| compound | system | theory | remark | result |
|---|---|---|---|---|
| clean Ge(001)-2×1 | reaction SiH2Cl2(g) → SiHCl2* + H* (dissociative adsorption; SiHCl2 goes to the Ge atom and H to the Si atom) at the two atoms of one dimer (bare Ge and bare Si), 2.56 nm² cell | r2SCAN+rVV10 | not checked against measurements | adsorption energy before reaction (negative if bound) -0.53 eV; reaction energy (from the separated reactants to the product) -2.07 eV |
| the reaction Al(CH3)2* → Al(CH3)* + CH3* on Rh(211) | - | harmonic transition-state theory on optB88-vdW//rev-vdW-DF2 | the same calculation in rev-vdW-DF2 missed its lab check on barriers | log10 of the forward rate constant in s⁻¹ (200 °C) 12.6; log10 of the forward rate constant in s⁻¹ (300 °C) 12.6; log10 of the forward rate constant in s⁻¹ (400 °C) 12.6; log10 of the backward rate constant in s⁻¹ (300 °C, per site at unit coverages) 5.5 |
| bare Cu(111) | surface Cu atom (bonded to 9 Cu, and to Ta of the adsorbate; level with the adsorbate-free surface's top heavy atom) beside intact adsorbed TaF5, coverage 1.14 per nm² | r2SCAN+rVV10 | - | shortest bond length Cu-Cu 2.47 Å; longest bond length Cu-Cu 2.53 Å; bond length Cu-Ta (to the adsorbate) 2.95 Å |
| Sc in place of Ga paired with a vacancy of N at the 180° domain wall on (10-10) in wurtzite GaN | the zigzag inversion boundary IDB*, charge +1, defect at (0.333, 0.667, 0) and (-0.333, 0.333, 0) of the non-polar parent's cell, one defect per 99 Å² of wall, wall moving held flat | r2SCAN+rVV10 | not checked against measurements; uncorrected for its images' field, which can attract the wall | highest overall climb for the wall to pass the defect (easier direction) 3.852 eV; highest overall climb for the wall to pass the defect (harder direction) 3.867 eV |
| amorphous HfO2 with 7.5 oxygen atoms per nm² of its clean surface exchanged for chlorine at 2 Cl per O | 1.20 nm² cell | r2SCAN+rVV10 | a rebuilt layer, which a real surface needn't reach; from a provisional projection; one patch of a glass that a learned potential made; the slab may be too thin | mean Cl-Hf ICOHP (added Cl bonded to 2 Hf) -3.48 eV; mean Cl-Hf bond order ICOBI (added Cl bonded to 2 Hf) 0.52 |
| the reaction SiH3I* → SiH2I* + H* on Si-terminated ZrSi2(021) (axes c < a < b) | - | rev-vdW-DF2 | this method missed its lab check | activation barrier from the adsorbed reactant 0.22 eV; energy of the transition state relative to the gas-phase reactant -0.36 eV |
| amorphous In-Ga-Zn oxide (In:Ga:Zn = 1:3:6) | O atom (neighbours Ga at 1.83 Å (which has 3 O), Zn at 1.97 Å (4 O), Zn at 2.01 Å (4 O), Zn at 2.22 Å (4 O); 3.1 Å from the defect) at an O vacancy (charge +1; the missing O was bonded to 1 Ga and 3 Zn; nearest metals Zn at 1.8 Å, Ga at 1.8 Å, Zn at 2.4 Å, Zn at 2.7 Å and Zn at 3.3 Å) | DFT-r2SCAN | a learned potential made the glass; this form is never the stable one in HSE06 | net s spin on the atom (in its PAW sphere) 0.004 electrons; net p spin on the atom (in its PAW sphere) 0.061 electrons |
| Ta at the Σ5 (210)[001] symmetric tilt grain boundary in fcc Ir | substituting for Ir, 6.05 solute atoms per nm² | DFT-r2SCAN | - | shortest Ta-Ir distance 2.61 Å; Bader charge of the Ta solute 1.75 e; expansion normal to the boundary, relative to the clean one 0.08 Å |